Relaxed structures from a DFT study of these cases:
- interstitial O in Ti3SiC2 (P63/mmc)
- a neutral C vacancy in Ti3SiC2 (P63/mmc)
- O trapped at a vacancy of C in Ti3SiC2 (P63/mmc)
- a neutral Si vacancy in Ti3SiC2 (P63/mmc)
- O trapped at a vacancy of Si in Ti3SiC2 (P63/mmc)
- a neutral Ti vacancy in Ti3SiC2 (P63/mmc); the lowest of the inequivalent Ti sites, reconstructed, with one Si atom moved from its own site to a site of Ti
- O trapped at a vacancy of Ti in Ti3SiC2 (P63/mmc); the lowest of the inequivalent Ti sites
- O migration by the interstitial mechanism in Ti3SiC2 (P63/mmc); at rest O takes a site of C and pushes that atom out

They can include metastable forms, forms that only their symmetry keeps from distorting, and reference structures, such as a clean host or a free molecule. Many lattices were held, and may come from another functional. Learned potentials proposed many of the starting structures, and made any amorphous part.

A supercell (64 C, 1 O, 32 Si and 96 Ti atoms), relaxed in r2SCAN:
193
Lattice="6.1402 -10.6352 0 -12.2805 0 0 0 0 -17.6722" pbc="T T T"
Ti -4.606 -7.971 -17.659
Ti -1.535 -7.976 -17.67
Ti -6.141 -5.316 -17.669
Ti -3.071 -5.315 -17.67
Ti -7.674 -2.66 -17.667
Ti -1.537 -2.659 -17.669
Ti 1.535 -2.659 -17.67
Ti -9.206 -0.002 -17.657
Ti -6.138 0 -17.667
Ti -3.072 0 -17.669
Ti -0.005 -0.002 -17.659
C -4.606 -9.748 -16.377
C -1.534 -9.748 -16.383
C 1.535 -9.748 -16.388
C 4.603 -9.749 -16.384
C -6.142 -7.088 -16.385
C -3.07 -7.088 -16.384
C 0.001 -7.089 -16.388
C 3.069 -7.09 -16.389
C -7.676 -4.432 -16.388
C -4.605 -4.43 -16.39
C -1.535 -4.431 -16.389
C 1.534 -4.432 -16.388
C -9.21 -1.774 -16.383
C -6.14 -1.773 -16.388
C -3.071 -1.773 -16.39
C -0.002 -1.774 -16.384
Ti -6.142 -8.861 -15.272
Ti -3.068 -8.861 -15.273
Ti 0.001 -8.862 -15.278
Ti 3.069 -8.862 -15.279
Ti -7.676 -6.204 -15.279
Ti -4.605 -6.202 -15.275
Ti -1.534 -6.203 -15.279
Ti 1.535 -6.204 -15.278
Ti -9.211 -3.546 -15.278
Ti -6.138 -3.545 -15.279
Ti -3.07 -3.545 -15.279
Ti 0 -3.547 -15.279
Ti -10.746 -0.888 -15.272
Ti -7.672 -0.888 -15.274
Ti -4.604 -0.888 -15.279
Ti -1.537 -0.887 -15.275
Si -4.606 -7.97 -13.255
Si -1.531 -7.968 -13.255
Si 1.536 -7.98 -13.254
Si 4.601 -7.974 -13.255
Si -9.207 -5.317 -13.254
Si -6.138 -5.316 -13.255
Si -3.07 -5.314 -13.254
Si 0.002 -5.319 -13.254
Si -7.67 -2.663 -13.255
Si -4.599 -2.662 -13.254
Si -1.539 -2.661 -13.254
Si 1.53 -2.666 -13.254
Si -9.208 -0.001 -13.254
Si -6.134 -0.002 -13.254
Si -3.071 -0.002 -13.254
Si -0.006 -0.002 -13.254
Ti -6.142 -8.861 -11.237
Ti -3.069 -8.861 -11.236
Ti 0.001 -8.862 -11.23
Ti 3.069 -8.862 -11.23
Ti -7.676 -6.204 -11.23
Ti -4.605 -6.202 -11.233
Ti -1.534 -6.203 -11.23
Ti 1.535 -6.204 -11.23
Ti -9.211 -3.546 -11.231
Ti -6.138 -3.545 -11.23
Ti -3.07 -3.545 -11.23
Ti 0 -3.547 -11.23
Ti -10.746 -0.888 -11.237
Ti -7.672 -0.888 -11.235
Ti -4.604 -0.888 -11.23
Ti -1.537 -0.887 -11.234
C -4.606 -9.748 -10.132
C -1.534 -9.748 -10.126
C 1.535 -9.748 -10.121
C 4.603 -9.749 -10.124
C -6.142 -7.088 -10.124
C -3.07 -7.088 -10.125
C 0.001 -7.089 -10.121
C 3.069 -7.09 -10.12
C -7.676 -4.432 -10.121
C -4.605 -4.43 -10.119
C -1.535 -4.431 -10.12
C 1.534 -4.432 -10.121
C -9.21 -1.774 -10.126
C -6.14 -1.773 -10.12
C -3.071 -1.773 -10.12
C -0.002 -1.774 -10.125
Ti -9.206 -0.003 -8.852
Ti -0.005 -0.002 -8.85
Ti -4.606 -7.971 -8.85
Ti -1.535 -7.976 -8.839
Ti 1.534 -7.972 -8.836
Ti 4.604 -7.975 -8.838
Ti -6.141 -5.316 -8.84
Ti -3.071 -5.315 -8.839
Ti 0.002 -5.319 -8.836
Ti 3.066 -5.319 -8.836
Ti -7.674 -2.66 -8.842
Ti -4.605 -2.659 -8.835
Ti -1.537 -2.659 -8.84
Ti 1.535 -2.659 -8.839
Ti -6.138 0 -8.842
Ti -3.072 0 -8.84
C -6.138 -8.864 -7.569
C -3.074 -8.865 -7.572
C 0.001 -8.86 -7.556
C 3.067 -8.86 -7.557
C -7.679 -6.203 -7.557
C -4.606 -6.201 -7.567
C -1.534 -6.203 -7.557
C -9.212 -3.547 -7.557
C -6.14 -3.544 -7.554
C -3.072 -3.544 -7.553
C 0 -3.547 -7.558
C -10.746 -0.883 -7.572
C -7.673 -0.887 -7.571
C -4.606 -0.887 -7.554
C -1.538 -0.887 -7.567
C 1.534 -6.203 -7.544
Ti -4.605 -9.75 -6.493
Ti -1.533 -9.755 -6.456
Ti 4.6 -9.754 -6.453
Ti -6.138 -7.083 -6.453
Ti -3.075 -7.086 -6.457
Ti -1.536 -4.431 -6.45
Ti -9.204 -1.772 -6.457
Ti -0.006 -1.771 -6.457
Ti 1.533 -9.747 -6.449
Ti -0.008 -7.092 -6.435
Ti 3.074 -7.092 -6.436
Ti -7.678 -4.43 -6.449
Ti -4.607 -4.434 -6.438
Ti 1.533 -4.423 -6.435
Ti -6.145 -1.77 -6.444
Ti -3.068 -1.769 -6.439
Si 0.012 -10.629 -4.418
Si 3.047 -10.627 -4.418
O -4.611 -9.749 -4.419
Si -7.599 -8.019 -4.418
Si -1.625 -8.022 -4.418
Si 1.537 -7.959 -4.418
Si -4.602 -7.807 -4.418
Si -6.159 -5.302 -4.418
Si -3.048 -5.319 -4.418
Si -0.004 -5.315 -4.418
Si 3.056 -5.328 -4.418
Si -7.675 -2.672 -4.418
Si -4.618 -2.651 -4.418
Si -1.523 -2.677 -4.418
Si -10.75 -2.557 -4.418
Si -9.038 -0.1 -4.418
Si -0.15 -0.091 -4.418
Ti -1.533 -9.755 -2.38
Ti 4.6 -9.754 -2.383
Ti 1.533 -9.747 -2.388
Ti -6.138 -7.083 -2.383
Ti -3.075 -7.086 -2.38
Ti -0.008 -7.092 -2.402
Ti 3.074 -7.092 -2.401
Ti -7.678 -4.43 -2.388
Ti -4.607 -4.434 -2.398
Ti -1.536 -4.431 -2.387
Ti 1.533 -4.423 -2.402
Ti -9.204 -1.771 -2.38
Ti -6.145 -1.77 -2.393
Ti -3.068 -1.769 -2.398
Ti -0.006 -1.77 -2.379
Ti -4.605 -9.75 -2.344
C -6.138 -8.864 -1.268
C -3.073 -8.865 -1.265
C 0.001 -8.86 -1.28
C 3.067 -8.86 -1.28
C -7.679 -6.203 -1.28
C -4.606 -6.201 -1.27
C -1.534 -6.203 -1.279
C 1.534 -6.203 -1.293
C -9.212 -3.547 -1.28
C -6.14 -3.544 -1.282
C -3.072 -3.544 -1.284
C 0 -3.547 -1.279
C -10.746 -0.882 -1.264
C -7.673 -0.887 -1.266
C -4.605 -0.887 -1.282
C -1.538 -0.887 -1.269
Ti 1.534 -7.972 -0.001
Ti 4.604 -7.975 0.001
Ti 0.002 -5.319 0
Ti 3.066 -5.319 -0.001
Ti -4.605 -2.659 -0.002

A supercell (64 C, 1 O, 32 Si and 96 Ti atoms), relaxed in r2SCAN:
193
Lattice="6.1402 -10.6352 0 -12.2805 0 0 0 0 -17.6722" pbc="T T T"
Ti -1.528 -7.982 -17.656
Ti 1.535 -7.981 -17.663
Ti 4.597 -7.981 -17.657
Ti -6.144 -5.319 -17.66
Ti -3.068 -5.319 -17.66
Ti 0.003 -5.322 -17.661
Ti 3.066 -5.322 -17.661
Ti -7.674 -2.666 -17.667
Ti -1.538 -2.666 -17.668
Ti 1.535 -2.67 -17.657
Ti -9.206 -0.013 -17.652
Ti -0.004 -0.013 -17.654
Ti -4.605 -7.984 -17.62
C -4.606 -9.757 -16.367
C -1.53 -9.757 -16.377
C 1.535 -9.756 -16.39
C 4.599 -9.757 -16.378
C -6.144 -7.094 -16.368
C -3.067 -7.094 -16.368
C 0.003 -7.095 -16.378
C 3.066 -7.096 -16.377
C -7.675 -4.435 -16.381
C -4.606 -4.433 -16.383
C -1.536 -4.435 -16.381
C 1.535 -4.435 -16.377
C -9.208 -1.78 -16.38
C -6.138 -1.778 -16.393
C -3.072 -1.778 -16.394
C -0.003 -1.781 -16.38
Ti -6.145 -8.871 -15.262
Ti -3.065 -8.871 -15.261
Ti 0.004 -8.871 -15.274
Ti 3.067 -8.871 -15.274
Ti -7.677 -6.206 -15.268
Ti -4.605 -6.203 -15.263
Ti -1.532 -6.206 -15.269
Ti 1.535 -6.209 -15.268
Ti -9.209 -3.549 -15.268
Ti -6.138 -3.546 -15.278
Ti -3.071 -3.546 -15.278
Ti -0.001 -3.55 -15.269
Ti -10.745 -0.895 -15.268
Ti -7.669 -0.894 -15.275
Ti -4.604 -0.894 -15.284
Ti -1.54 -0.894 -15.276
Si -4.607 -7.978 -13.252
Si -1.524 -7.98 -13.252
Si 1.535 -7.987 -13.255
Si 4.598 -7.983 -13.253
Si -6.143 -5.306 -13.254
Si -3.067 -5.302 -13.254
Si 0.001 -5.317 -13.254
Si 3.069 -5.316 -13.255
Si -10.745 -2.657 -13.254
Si -7.666 -2.651 -13.255
Si -4.602 -2.651 -13.256
Si -1.543 -2.654 -13.255
Si -9.202 -0.011 -13.252
Si -6.128 -0.008 -13.255
Si -3.074 -0.009 -13.254
Si -0.011 -0.011 -13.252
Ti -6.142 -8.861 -11.239
Ti -3.068 -8.861 -11.239
Ti 0.003 -8.864 -11.234
Ti 3.068 -8.864 -11.236
Ti -7.677 -6.2 -11.242
Ti -4.605 -6.198 -11.245
Ti -1.532 -6.199 -11.241
Ti 1.535 -6.201 -11.241
Ti -9.209 -3.536 -11.239
Ti -6.138 -3.536 -11.235
Ti -3.07 -3.536 -11.235
Ti -0.001 -3.537 -11.239
Ti -10.745 -0.882 -11.235
Ti -7.671 -0.882 -11.231
Ti -4.604 -0.885 -11.226
Ti -1.538 -0.883 -11.231
C -4.606 -9.744 -10.13
C -1.533 -9.747 -10.125
C 1.535 -9.748 -10.12
C 4.603 -9.747 -10.124
C -6.144 -7.084 -10.137
C -3.067 -7.085 -10.137
C 0.004 -7.087 -10.132
C 3.066 -7.088 -10.133
C -7.677 -4.424 -10.133
C -4.606 -4.423 -10.13
C -1.534 -4.424 -10.131
C 1.535 -4.422 -10.137
C -9.209 -1.766 -10.125
C -6.139 -1.767 -10.118
C -3.071 -1.768 -10.116
C -0.002 -1.766 -10.124
Ti -4.606 -7.968 -8.859
Ti -1.524 -7.975 -8.856
Ti 4.594 -7.975 -8.856
Ti -6.144 -5.305 -8.859
Ti -3.068 -5.305 -8.859
Ti 0.007 -5.309 -8.853
Ti 3.063 -5.308 -8.854
Ti -3.067 -10.629 -8.847
Ti 0 -10.632 -8.835
Ti 3.07 -10.632 -8.835
Ti 6.138 -10.629 -8.846
Ti 1.535 -7.974 -8.848
Ti -7.676 -2.651 -8.842
Ti -4.606 -2.654 -8.834
Ti -1.535 -2.651 -8.842
Ti -10.746 -2.649 -8.848
C -6.147 -8.855 -7.571
C -3.064 -8.855 -7.572
C 0 -8.863 -7.56
C 3.07 -8.862 -7.56
C -7.704 -6.184 -7.597
C -4.606 -6.188 -7.605
C -1.507 -6.184 -7.596
C 1.535 -6.196 -7.571
C -9.216 -3.535 -7.568
C -6.141 -3.541 -7.556
C -3.071 -3.541 -7.556
C 0.006 -3.535 -7.566
C -10.746 -0.865 -7.565
C -7.676 -0.882 -7.556
C -1.535 -0.881 -7.554
C -4.606 -0.884 -7.55
Ti -4.606 -9.729 -6.472
Ti -6.196 -7.061 -6.523
Ti -3.016 -7.062 -6.523
Ti 0.01 -7.085 -6.46
Ti 3.058 -7.085 -6.459
Ti -7.69 -4.421 -6.458
Ti -1.523 -4.422 -6.459
Ti 1.535 -4.42 -6.452
Ti -9.213 -1.767 -6.455
Ti 0.001 -1.766 -6.455
Ti -1.549 -9.745 -6.438
Ti 1.533 -9.745 -6.446
Ti 4.617 -9.743 -6.437
Ti -4.608 -4.441 -6.447
Ti -6.144 -1.77 -6.439
Ti -3.069 -1.77 -6.439
Si -4.605 -7.102 -4.676
Si -0.028 -10.617 -4.419
Si 3.095 -10.614 -4.419
Si -1.461 -8.019 -4.433
Si 1.528 -7.986 -4.419
Si 4.533 -8.008 -4.433
Si -6.26 -5.301 -4.427
Si -2.961 -5.297 -4.426
Si 0.031 -5.32 -4.421
Si 3.044 -5.323 -4.421
Si -4.608 -2.679 -4.423
Si -1.528 -2.651 -4.42
Si -10.747 -2.615 -4.419
Si -7.685 -2.648 -4.42
Si -12.163 -0.03 -4.422
Si -9.33 -0.035 -4.423
O -4.608 -8.045 -3.35
Ti -1.533 -9.764 -2.388
Ti 1.534 -9.754 -2.392
Ti 4.6 -9.762 -2.389
Ti 0.001 -7.094 -2.38
Ti 3.066 -7.094 -2.38
Ti -4.607 -4.461 -2.416
Ti -7.684 -4.441 -2.383
Ti -1.53 -4.441 -2.383
Ti 1.535 -4.432 -2.387
Ti -9.216 -1.778 -2.377
Ti -6.143 -1.782 -2.398
Ti -3.071 -1.782 -2.399
Ti 0.003 -1.777 -2.377
Ti -4.606 -9.744 -2.333
Ti -6.139 -7.108 -2.334
Ti -3.075 -7.109 -2.335
C -0.001 -8.87 -1.276
C 3.07 -8.87 -1.277
C -7.695 -6.204 -1.254
C -1.517 -6.203 -1.255
C 1.534 -6.207 -1.271
C -9.214 -3.551 -1.272
C -6.139 -3.557 -1.289
C -3.073 -3.557 -1.289
C 0.002 -3.551 -1.274
C -7.675 -0.895 -1.278
C -4.606 -0.895 -1.288
C -1.537 -0.895 -1.279
C -6.157 -8.878 -1.234
C -3.056 -8.878 -1.235
C -4.606 -6.206 -1.238
C -10.747 -0.913 -1.25
Ti -4.606 -2.669 -0.008
Ti -6.137 -0.008 0.002
Ti -3.074 -0.008 0.001

A supercell (64 C, 1 O, 32 Si and 96 Ti atoms), relaxed in r2SCAN:
193
Lattice="6.1402 -10.6352 0 -12.2805 0 0 0 0 -17.6722" pbc="T T T"
C -4.614 -9.743 -16.432
C -1.526 -9.744 -16.431
C 1.534 -9.747 -16.394
C 4.606 -9.747 -16.395
C -6.141 -7.091 -16.395
C -3.07 -7.066 -16.429
C 0.001 -7.092 -16.394
C 3.07 -7.09 -16.39
C -7.677 -4.431 -16.394
C -4.603 -4.43 -16.402
C -1.537 -4.43 -16.401
C 1.537 -4.431 -16.393
C -9.21 -1.783 -16.431
C -6.119 -1.785 -16.429
C -3.07 -1.775 -16.402
C -0.02 -1.784 -16.428
Ti -3.069 -8.822 -15.352
Ti -10.779 -0.907 -15.351
Ti -7.639 -0.907 -15.353
Ti -6.131 -8.868 -15.282
Ti -0.008 -8.868 -15.282
Ti 3.072 -8.863 -15.281
Ti -7.674 -6.204 -15.281
Ti -4.603 -6.202 -15.291
Ti -1.535 -6.202 -15.29
Ti 1.536 -6.204 -15.282
Ti -9.209 -3.535 -15.281
Ti -6.135 -3.546 -15.292
Ti -3.069 -3.546 -15.284
Ti -0.001 -3.545 -15.29
Ti -4.602 -0.89 -15.291
Ti -1.535 -0.889 -15.291
Si -3.069 -10.632 -13.703
Si 3.073 -10.631 -13.256
Si -7.666 -7.981 -13.257
Si 1.526 -7.981 -13.257
Si -4.559 -7.947 -13.269
Si -1.586 -7.949 -13.267
Si -9.212 -5.308 -13.257
Si -6.143 -5.322 -13.256
Si -3.064 -5.323 -13.254
Si 0.002 -5.318 -13.255
Si -4.608 -2.657 -13.255
Si -1.528 -2.661 -13.254
Si -7.616 -2.631 -13.269
Si 1.486 -2.629 -13.267
Si -6.135 -0.06 -13.269
Si -0.003 -0.054 -13.269
O -9.21 -0.001 -12.102
Ti -6.141 -8.862 -11.229
Ti 0.001 -8.863 -11.23
Ti 3.07 -8.865 -11.23
Ti -7.674 -6.203 -11.23
Ti -4.599 -6.202 -11.215
Ti -1.539 -6.201 -11.215
Ti 1.534 -6.203 -11.229
Ti -9.21 -3.546 -11.23
Ti -6.134 -3.543 -11.214
Ti -3.069 -3.546 -11.226
Ti -0.004 -3.543 -11.215
Ti -4.605 -0.892 -11.215
Ti -1.534 -0.893 -11.215
Ti -3.07 -8.865 -11.147
Ti -10.744 -0.886 -11.146
Ti -7.677 -0.886 -11.148
C -4.621 -9.74 -10.06
C -1.52 -9.739 -10.06
C 1.533 -9.75 -10.116
C 4.606 -9.75 -10.116
C -6.139 -7.09 -10.116
C -3.07 -7.066 -10.086
C -0.001 -7.091 -10.116
C 3.07 -7.09 -10.12
C -7.676 -4.43 -10.116
C -4.603 -4.431 -10.109
C -1.536 -4.431 -10.109
C 1.535 -4.43 -10.116
C -9.211 -1.791 -10.06
C -6.119 -1.785 -10.085
C -3.07 -1.774 -10.109
C -0.021 -1.785 -10.086
Ti 6.13 -10.634 -8.814
Ti -4.611 -7.968 -8.814
Ti -1.53 -7.969 -8.815
Ti 1.536 -7.976 -8.835
Ti 4.603 -7.975 -8.836
Ti -6.14 -5.318 -8.829
Ti -3.07 -5.311 -8.822
Ti 0 -5.318 -8.829
Ti 3.07 -5.319 -8.835
Ti -7.671 -2.667 -8.815
Ti -4.599 -2.662 -8.822
Ti -1.541 -2.662 -8.822
Ti 1.531 -2.667 -8.815
Ti -9.211 0.001 -8.773
Ti -6.131 0.001 -8.815
Ti -3.07 0 -8.829
C 3.069 -8.861 -7.555
C -7.677 -6.204 -7.555
C 1.536 -6.204 -7.555
C -6.146 -8.859 -7.539
C -3.071 -8.857 -7.525
C 0.006 -8.859 -7.539
C -4.608 -6.201 -7.543
C -1.533 -6.2 -7.542
C -9.21 -3.552 -7.539
C -6.139 -3.549 -7.542
C -3.07 -3.545 -7.541
C -0.002 -3.548 -7.542
C -10.75 -0.888 -7.525
C -7.672 -0.888 -7.526
C -4.601 -0.885 -7.542
C -1.539 -0.886 -7.543
Ti -4.613 -9.744 -6.421
Ti -1.529 -9.745 -6.421
Ti 1.539 -9.745 -6.438
Ti 4.599 -9.745 -6.438
Ti -6.147 -7.086 -6.438
Ti -3.072 -7.084 -6.43
Ti 0.004 -7.087 -6.438
Ti 3.069 -7.089 -6.447
Ti -7.676 -4.436 -6.438
Ti -4.607 -4.431 -6.432
Ti -1.536 -4.431 -6.432
Ti 1.534 -4.436 -6.438
Ti -9.211 -1.779 -6.421
Ti -6.137 -1.775 -6.431
Ti -3.071 -1.771 -6.432
Ti -0.006 -1.774 -6.43
Si 0.017 -10.633 -4.417
Si 3.07 -10.629 -4.418
Si 6.121 -10.632 -4.416
Si -4.618 -7.961 -4.416
Si -1.525 -7.962 -4.417
Si 1.543 -7.969 -4.418
Si 4.593 -7.969 -4.419
Si -6.145 -5.321 -4.418
Si -3.073 -5.311 -4.416
Si 0.005 -5.32 -4.418
Si 3.068 -5.328 -4.418
Si -7.669 -2.674 -4.417
Si -4.602 -2.66 -4.418
Si -1.542 -2.66 -4.416
Si 1.527 -2.674 -4.417
Si -9.21 0 -4.417
Ti -4.609 -9.746 -2.41
Ti -1.533 -9.746 -2.41
Ti 1.538 -9.745 -2.4
Ti 4.599 -9.744 -2.4
Ti -6.147 -7.087 -2.4
Ti -3.071 -7.085 -2.406
Ti 0.004 -7.087 -2.4
Ti 3.069 -7.089 -2.392
Ti -7.677 -4.436 -2.4
Ti -4.608 -4.431 -2.405
Ti -1.535 -4.431 -2.405
Ti 1.534 -4.436 -2.399
Ti -9.211 -1.775 -2.41
Ti -6.138 -1.773 -2.407
Ti -3.072 -1.77 -2.405
Ti -0.004 -1.773 -2.406
C -6.144 -8.86 -1.294
C -3.07 -8.86 -1.304
C 0.004 -8.86 -1.294
C 3.07 -8.861 -1.283
C -7.677 -6.204 -1.283
C -4.608 -6.201 -1.295
C -1.533 -6.201 -1.294
C 1.536 -6.204 -1.282
C -9.211 -3.549 -1.294
C -6.14 -3.548 -1.294
C -3.07 -3.545 -1.298
C -0.001 -3.548 -1.294
C -10.748 -0.887 -1.304
C -7.673 -0.887 -1.304
C -4.603 -0.885 -1.294
C -1.538 -0.885 -1.295
Ti 0.007 -10.632 -0.024
Ti 3.07 -10.634 -0.007
Ti 6.133 -10.631 -0.023
Ti -4.612 -7.972 -0.023
Ti -1.529 -7.972 -0.023
Ti 1.536 -7.976 -0.002
Ti 4.604 -7.976 -0.003
Ti -6.141 -5.318 -0.007
Ti -3.07 -5.312 -0.014
Ti 0.001 -5.318 -0.007
Ti 3.07 -5.318 -0.002
Ti -7.675 -2.667 -0.023
Ti -4.601 -2.661 -0.015
Ti -1.54 -2.661 -0.014
Ti 1.534 -2.666 -0.023
Ti -9.211 0.001 -0.034

A supercell (64 C, 1 O, 32 Si and 96 Ti atoms), relaxed in r2SCAN:
193
Lattice="6.1402 -10.6352 0 -12.2805 0 0 0 0 -17.6722" pbc="T T T"
Ti -4.637 -7.954 -17.654
Ti -1.506 -7.96 -17.653
Ti 1.536 -7.972 -17.663
Ti -6.141 -5.313 -17.666
Ti -3.069 -5.314 -17.665
Ti 0.003 -5.318 -17.663
Ti 3.067 -5.318 -17.663
Ti -7.671 -2.662 -17.665
Ti -4.604 -2.658 -17.667
Ti -1.535 -2.658 -17.667
Ti -9.205 -0.04 -17.65
Ti -6.137 -0.001 -17.663
Ti -3.07 0.001 -17.666
C -4.599 -9.745 -16.408
C -1.542 -9.745 -16.396
C 1.535 -9.748 -16.383
C 4.606 -9.749 -16.39
C -6.137 -7.09 -16.39
C -3.07 -7.096 -16.396
C -0.002 -7.09 -16.385
C 3.071 -7.091 -16.385
C -7.675 -4.431 -16.384
C -4.604 -4.431 -16.385
C -1.534 -4.431 -16.384
C 1.535 -4.43 -16.385
C -9.21 -1.77 -16.389
C -6.139 -1.772 -16.383
C -3.069 -1.772 -16.387
C 0 -1.771 -16.389
Ti -6.139 -8.867 -15.28
Ti -3.072 -8.863 -15.279
Ti 0 -8.866 -15.274
Ti 3.073 -8.864 -15.276
Ti -7.672 -6.206 -15.277
Ti -4.602 -6.203 -15.275
Ti -1.538 -6.203 -15.274
Ti 1.533 -6.205 -15.274
Ti -9.21 -3.541 -15.277
Ti -6.136 -3.544 -15.274
Ti -3.068 -3.544 -15.274
Ti 0.001 -3.542 -15.277
Ti -10.749 -0.883 -15.279
Ti -7.671 -0.885 -15.273
Ti -4.601 -0.888 -15.273
Ti -1.532 -0.885 -15.279
Si -3.078 -10.63 -13.254
Si 6.139 -10.632 -13.253
Si -7.665 -7.986 -13.256
Si -4.607 -7.983 -13.254
Si -1.546 -7.98 -13.254
Si 1.535 -7.988 -13.256
Si -9.209 -5.316 -13.258
Si -6.13 -5.322 -13.255
Si -3.073 -5.318 -13.252
Si -0.003 -5.315 -13.256
Si -7.671 -2.653 -13.255
Si -4.597 -2.662 -13.253
Si -1.534 -2.653 -13.254
Si 1.53 -2.649 -13.255
Si -6.14 -0.002 -13.252
Si -3.059 -0.003 -13.254
Ti -6.14 -8.865 -11.227
Ti -3.073 -8.864 -11.228
Ti -0.003 -8.863 -11.234
Ti 3.071 -8.863 -11.233
Ti -7.675 -6.206 -11.235
Ti -4.606 -6.208 -11.231
Ti -1.537 -6.206 -11.233
Ti 1.533 -6.205 -11.24
Ti -9.212 -3.544 -11.236
Ti -6.139 -3.546 -11.235
Ti -3.07 -3.546 -11.234
Ti 0 -3.544 -11.233
Ti -10.747 -0.884 -11.228
Ti -7.677 -0.885 -11.232
Ti -4.604 -0.888 -11.234
Ti -1.533 -0.886 -11.229
C -1.536 -9.75 -10.122
C 4.603 -9.75 -10.12
C -4.607 -9.749 -10.111
C 1.534 -9.749 -10.125
C -6.141 -7.09 -10.122
C -3.072 -7.089 -10.122
C -0.002 -7.091 -10.126
C 3.069 -7.091 -10.126
C -7.677 -4.432 -10.127
C -4.606 -4.432 -10.124
C -1.536 -4.432 -10.125
C 1.534 -4.431 -10.126
C -9.211 -1.773 -10.123
C -6.141 -1.773 -10.125
C -3.071 -1.773 -10.123
C -0.003 -1.773 -10.121
Ti -4.608 -7.974 -8.834
Ti -1.534 -7.976 -8.838
Ti 1.533 -7.974 -8.846
Ti 4.601 -7.975 -8.838
Ti -6.142 -5.316 -8.844
Ti -3.071 -5.317 -8.842
Ti 0.001 -5.32 -8.846
Ti 3.065 -5.319 -8.849
Ti -7.675 -2.66 -8.845
Ti -4.606 -2.659 -8.842
Ti -1.538 -2.661 -8.842
Ti 1.535 -2.662 -8.84
Ti -9.209 -0.003 -8.836
Ti -6.139 -0.001 -8.844
Ti -3.074 -0.001 -8.843
Ti -0.004 -0.002 -8.835
C -3.057 -8.855 -7.558
C 0.001 -8.86 -7.561
C 3.063 -8.861 -7.563
C -7.68 -6.202 -7.563
C -4.608 -6.2 -7.559
C -1.533 -6.203 -7.562
C 1.531 -6.205 -7.559
C -0.002 -3.55 -7.563
C -9.212 -3.548 -7.563
C -6.141 -3.545 -7.566
C -3.072 -3.546 -7.562
C -10.747 -0.907 -7.551
C -7.673 -0.889 -7.561
C -4.606 -0.887 -7.563
C -1.541 -0.889 -7.56
C -6.159 -8.853 -7.55
Ti -4.609 -9.75 -6.456
Ti -1.521 -9.754 -6.454
Ti 4.582 -9.752 -6.451
Ti 1.531 -9.744 -6.455
Ti -3.067 -7.078 -6.455
Ti -7.683 -4.434 -6.461
Ti -1.533 -4.435 -6.456
Ti -0.014 -1.787 -6.453
Ti -6.15 -7.071 -6.446
Ti -0.002 -7.09 -6.439
Ti 3.066 -7.089 -6.447
Ti -4.607 -4.426 -6.447
Ti 1.533 -4.434 -6.448
Ti -9.198 -1.786 -6.447
Ti -6.138 -1.774 -6.449
Ti -3.077 -1.775 -6.445
C -4.621 -9.759 -4.412
Si -7.657 -7.992 -4.419
Si -1.599 -8.014 -4.408
Si -4.593 -7.875 -4.414
Si 1.544 -7.938 -4.419
Si -3.031 -5.28 -4.413
Si 0.022 -5.323 -4.418
Si 3.031 -5.343 -4.419
Si -6.174 -5.215 -4.419
Si -7.605 -2.729 -4.419
Si -4.617 -2.652 -4.415
Si -1.575 -2.718 -4.414
Si -10.75 -2.634 -4.42
Si -0.108 -0.057 -4.422
Si -9.116 -0.035 -4.414
Si -6.081 -0.001 -4.413
Si -3.156 -0.015 -4.415
Ti -1.505 -9.759 -2.389
Ti -4.584 -9.736 -2.392
Ti 1.531 -9.741 -2.377
Ti 4.591 -9.749 -2.385
Ti -6.149 -7.069 -2.393
Ti -3.063 -7.061 -2.389
Ti 0.001 -7.088 -2.398
Ti 3.067 -7.088 -2.39
Ti -7.681 -4.432 -2.376
Ti -4.604 -4.43 -2.388
Ti -1.531 -4.435 -2.376
Ti 1.534 -4.432 -2.389
Ti -9.196 -1.787 -2.392
Ti -6.14 -1.769 -2.385
Ti -3.074 -1.773 -2.388
Ti -0.007 -1.779 -2.384
C -6.139 -8.85 -1.287
O -3.055 -8.854 -1.262
C -0.007 -8.857 -1.27
C 3.067 -8.862 -1.273
C -7.678 -6.201 -1.275
C -4.601 -6.209 -1.274
C -1.534 -6.212 -1.27
C 1.534 -6.204 -1.279
C -9.21 -3.547 -1.274
C -6.138 -3.544 -1.272
C -3.07 -3.545 -1.273
C 0 -3.546 -1.273
C -10.734 -0.891 -1.285
C -7.678 -0.88 -1.271
C -4.605 -0.885 -1.271
C -1.536 -0.886 -1.276
Ti -6.139 -10.634 -0.004
Ti 4.602 -7.974 0
Ti 1.536 -2.661 0.001
